First-principles data

## (101) face of alpha-cristobalite (SiO<sub>2</sub>) bearing 4.9 fluorine atoms per square nanometer, N atom (bonded to 2 C and Si, and to Si of the surface) of intact adsorbed SiMe2(NMe2)2, θ = 0.61 nm⁻²
r²SCAN ΔSCF on r²SCAN+rVV10 geometries results
remark: its lab check passed, but had no case like this
N 1s binding energy (referenced to the vacuum level of the adsorbate-free surface, calibrated to one measured line): 405.66 eV